Formula & Space group & Case & Functional & Remark & Surface formation energy [J/m^2] \\
\hline
Fr2SrCdAt6(10-11) slab & P-3m1 & - & r2SCAN+rVV10 & - & 0.19 \\
Ta7Ir6Cu(107) slab & P4/mmm & - & r2SCAN & perhaps lowered by a distortion & 2.40 \\
CrTc2O2F7 & C2/c & (100) surface & r2SCAN+U & - & 1.10 \\
CrH2 & I4/mmm & (213) surface & r2SCAN & - & 0.90 \\
Ni4GeAs(110) slab & Pnma & spin-unpolarized & r2SCAN & - & 1.11 \\
AgHg6InSi4O4F24(11-3) slab & C2 & - & r2SCAN & - & 0.39 \\
Cu(SCN)2 & P-1 & (100) surface & r2SCAN+rVV10 & - & 0.17 \\
ScTiMn4(11-20) slab & R3m & - & r2SCAN & - & 1.74 \\